Computed values

- hexagonal Ge1 Na1 P1 in P6$_{3}$mc, no. 186: DFT (PBEsol) formation energy -0.29 eV per atom